Relaxed structures from a DFT study of Mg on In's site in InAl7N8 (Cm)

They can include metastable forms and reference structures, such as a clean host or a free molecule. Learned potentials proposed many of the starting structures, and made any amorphous part.

A periodic cell (Al28In3MgN32, charge +1, net moment 2 μB), relaxed in HSE06 with forces of up to 0.12 eV/Å left:
64
Lattice="-5.0701 6.3149 5.4776 5.0701 6.3149 -5.4776 -5.1002 6.3149 -5.4806" pbc="T T T"
Al -0.024 11.053 -8.23
N -0.718 9.491 -7.442
Al -2.602 9.483 -7.314
Al -2.513 12.625 -7.303
N -0.588 12.624 -7.277
Al -2.611 15.771 -7.297
N -3.07 6.329 -5.486
N 1.911 6.306 -5.456
Al -5.06 9.487 -5.493
N -3.143 9.48 -5.456
In -0.01 9.472 -5.485
N 2.104 9.465 -5.464
In -5.083 12.631 -5.482
N -2.979 12.625 -5.468
N -3.157 15.778 -5.451
Al -0.058 6.317 -5.443
Al -0.017 12.629 -5.424
Al -5.106 15.811 -5.448
N -0.678 7.79 -4.47
Al -2.565 7.872 -4.54
Al 2.485 7.874 -4.528
N -5.755 8.001 -4.476
N -5.743 10.909 -4.472
Al -2.544 11.056 -4.512
Al -2.557 14.203 -4.516
N -5.747 14.327 -4.47
N -5.733 17.327 -4.514
N -0.658 11.168 -4.431
N -3.182 4.715 -2.712
Al -0.016 4.762 -2.74
N 1.904 4.756 -2.719
Al -5.07 7.883 -2.687
N -3.175 7.906 -2.715
Al -0.019 7.863 -2.727
N 1.903 7.87 -2.714
Al -5.101 11.021 -2.719
N -3.185 11.027 -2.705
Al 0.027 11.011 -2.709
Al -5.109 14.233 -2.72
N -3.189 14.224 -2.707
N -0.71 6.307 -1.951
N -5.79 9.452 -1.959
N -0.726 12.632 -1.978
Al -2.506 3.159 -1.825
N -0.575 3.165 -1.816
Al -2.6 6.306 -1.826
Al -2.493 9.463 -1.822
N -0.57 9.46 -1.814
Al -7.604 12.631 -1.809
N -5.671 12.624 -1.823
Al -2.67 12.628 -1.819
N -3.138 6.312 0.034
In -5.077 9.469 0.004
N -2.969 9.477 0.008
Mg -10.138 12.61 -0.003
Al -7.658 11.071 0.939
Al -2.531 4.726 0.956
Al -2.529 7.9 0.954
Al -2.51 11.057 0.952
N -5.764 11.157 0.998
N -5.737 7.771 1.05
N -3.152 4.739 2.77
Al -5.039 7.931 2.766
N -3.154 7.883 2.765

A periodic cell (Al28In3MgN32, charge +1, net moment 2 μB), relaxed in DD-RSH-CAM:
64
Lattice="-5.0701 6.3149 5.4776 5.0701 6.3149 -5.4776 -5.1002 6.3149 -5.4806" pbc="T T T"
Al -0.027 11.05 -8.23
N -0.716 9.487 -7.445
Al -2.596 9.488 -7.32
Al -2.516 12.623 -7.298
N -0.591 12.623 -7.274
Al -2.618 15.768 -7.302
N -3.068 6.336 -5.483
N 1.912 6.309 -5.457
Al -5.054 9.497 -5.502
N -3.14 9.481 -5.46
In -0.015 9.48 -5.488
N 2.106 9.458 -5.465
In -5.087 12.632 -5.478
N -2.978 12.629 -5.464
N -3.156 15.782 -5.453
Al -0.06 6.312 -5.444
Al -0.018 12.622 -5.419
Al -5.11 15.814 -5.437
N -0.671 7.787 -4.471
Al -2.557 7.877 -4.535
Al 2.474 7.871 -4.528
N -5.757 8.016 -4.462
N -5.741 10.898 -4.475
Al -2.541 11.059 -4.514
Al -2.552 14.207 -4.516
N -5.744 14.328 -4.47
N -5.727 17.336 -4.515
N -0.659 11.168 -4.426
N -3.183 4.717 -2.713
Al -0.015 4.771 -2.743
N 1.905 4.758 -2.727
Al -5.065 7.878 -2.672
N -3.175 7.903 -2.711
Al -0.026 7.865 -2.722
N 1.898 7.865 -2.718
Al -5.108 11.015 -2.722
N -3.191 11.028 -2.71
Al 0.027 11.001 -2.712
Al -5.11 14.232 -2.725
N -3.189 14.222 -2.707
N -5.797 9.443 -1.967
N -0.73 12.631 -1.984
N -0.71 6.309 -1.949
Al -2.506 3.161 -1.827
N -0.573 3.168 -1.822
Al -2.596 6.303 -1.823
Al -2.5 9.466 -1.819
N -0.578 9.461 -1.807
Al -7.602 12.633 -1.808
N -5.672 12.622 -1.824
Al -2.684 12.625 -1.82
N -3.137 6.306 0.038
In -5.079 9.474 0.006
N -2.969 9.472 0.01
Mg -10.127 12.602 0.004
Al -7.653 11.074 0.94
Al -2.502 11.053 0.944
Al -2.526 4.719 0.957
N -5.734 7.769 1.049
Al -2.52 7.898 0.953
N -5.762 11.16 1
N -3.155 4.742 2.772
Al -5.036 7.938 2.759
N -3.154 7.886 2.765
